DFT results

ordered Na₀.₅Li₀.₅Cl₀.₅Br₀.₅ in R3m, No. 160, uniaxial strain ε = -2.25% along [0001] by GGA-PBE -> computed band-gap energy 4.6 eV
In₂AlP₃ in P3m1, No. 156 by GLLB-SC -> computed band-gap energy 2.1 eV